zinc-blende SiGe (space group F-43m), vacancy of Ge, an ordered alloy, charge -1, spin 1/2, about Cs symmetry, nucleus: Ge with 4 Si at 2.40 to 2.47 Å, 5.62 Å from the atom with the most spin; HSE06 hybrid DFT (remark: a lower, rearranged state exists; the state is in doubt; the ground state is unsure; the isotropic part lacks core polarization); principal HFCC A(⁷³Ge), smallest in magnitude: -21.5 MHz; ⁷³Ge A-tensor principal component (second largest in magnitude): -22.2 MHz; largest-magnitude principal value of the ⁷³Ge hyperfine tensor: -30.7 MHz